Computed values

| compound | system | theory | length of the newly formed Nb–O bond in the product [angstrom] | length of the newly formed H–O bond in the product [angstrom] |
|---|---|---|---|---|
| low-cristobalite SiO2(101) carrying 4.9 single (Q³) SiOH groups per 100 Å² | reaction O-Nb(OEt)4* + H2O → O-Nb(OH)(OEt)3* + EtOH (co-reactant's ligand exchange; following O-H* + Nb(OEt)5 → O-Nb(OEt)4* + EtOH; the grafted Nb is bonded to one O and one OH of the surface), 1.63 nm² supercell | r2SCAN+rVV10 | 2.05 | 0.99 |